Computed values

[DFT-PBE] triclinic Al2GaInSb4 [P1], P1 configuration, 58% heteroatomic pairs: electron effective mass m* = 0.04 m_0
[DFT (LDA)] trigonal SnZrS2Se2 [P3m1], +1% [1-100] uniaxial strain (remark: doubtful: the gap is so narrow that the bands may be inverted): electron effective mass m* = 0.38 m_0